{"compound": "ordered Mg0.75Zn0.25S", "space_group": "#221", "system": "Zn_i× defect, periodic cell with 32 atoms", "method": "GGA-PBE", "largest shift of a host atom [Å]": 1.088}